DFT results

The etch step *MoOF + *F → MoOF2(g) (the Mo is an adatom, and takes F from the terrace) on Mo(110) with 3.6 F/nm² on the terrace (1.12 nm^2 surface supercell) was studied in rev-vdW-DF2//r2SCAN+rVV10 (remark: not checked against measurements), where its reaction energy (to the adsorbed products, before desorption) equals 0.69 eV and its reaction energy (to the adsorbed product in its lowest form found) equals 0.55 eV.
Within r2SCAN+rVV10, the reaction [C4H9S]* + Ru(EtCp)2 → EtCp* + [C4H9S]Ru(EtCp)* (Ru(EtCp)2 = bis(ethylcyclopentadienyl)ruthenium) at a full inhibitor layer of butanethiol (bound by BuSH + OH* → C4H9S* + H2O; 3.0 per nm²), less one molecule per cell, on hydroxylated (-111) surface of monoclinic ZrO<sub>2</sub>, with 4.5 bridging OH groups per nm² (simulation cell cross-section 1.33 nm²) (remark: not checked against measurements) is found to have a reaction energy (from the separated reactants to the adsorbed products) of 0.68 eV.
the reaction SiClN(C(CH3)(NCH(CH3)2))(CH(CH3)2)* → iPr-amd* + SiCl* on Ni/Si-terminated NiSi(111) (iPr-amd: N,N'-diisopropylacetamidinate) was studied in optB88-vdW//rev-vdW-DF2 (remark: not checked against measurements; the surface itself rearranges), where its reaction energy (each species adsorbed separately) equals -0.68 eV.
Within rev-vdW-DF2//r2SCAN+rVV10, the reaction F* + H* → HF(g) (recombinative desorption) at an atom of a step's edge and a top atom bonded to it (Si-F and C-H) on otherwise H-passivated 4H-SiC(000-1) surface with bilayer-high steps (periodic surface cell, 2.62 nm²) (remark: not checked against measurements) is found to have a reaction energy (to the separated products) of 4.16 eV, a reaction energy (to the adsorbed products, before desorption) of 3.85 eV and a desorption energy of the gaseous product of 0.31 eV.
Within optB88-vdW//rev-vdW-DF2, the reaction Ti(C6H6)* → Ti(cyclo[CCHCHCHCHCH])* + H* on Al-terminated Al3Ti(110) (remark: this method puts whole depositions too far uphill) is found to have a reaction energy (each species adsorbed separately) of 0.73 eV.
The reaction Si-C + H2O → Si-OH + H-C of one molecule with one Si-C bond in hydrogenated amorphous SiCN with 21 atomic percent hydrogen (simulated as Si<sub>46</sub>N<sub>32</sub>C<sub>26</sub>H<sub>28</sub>) (site selected as typical, Si–C distance 1.9 Å, first shell of 2 N and 2 C for the attacked Si, 2 H and 2 Si for the leaving C, Si–C–neighbor angles 107°, 110°, 112°) was studied in r2SCAN+rVV10 (remark: this method missed its lab check on reaction energies; the glass is a bond-switching model; this glass's gap and easiest reactions may be those of defects), where its reaction energy (from the free gas and the empty glass, negative if favourable) equals -0.64 eV.
Within r2SCAN+rVV10//rev-vdW-DF2, CCCCC* dissociation into CCCC* and C* on the Al/Ir-terminated IrAl(110) surface (remark: not checked against measurements) is found to have a reaction energy (each species adsorbed separately) of 0.24 eV.
Within PBE0-D3(BJ) on r2SCAN+rVV10 geometries, the reaction Si-O + HF → Si-F + H-O of one molecule with one Si-O bond in non-crystalline Al<sub>2</sub>SiO<sub>5</sub> (minimum over the sampled bonds of this type) (remark: the same calculation in r2SCAN+rVV10 missed its lab check on reaction energies; a learned potential made the glass; the search is unsure in glasses with a metal) is found to have a reaction energy (from the free gas and the empty glass, negative if favourable) of -1.00 eV.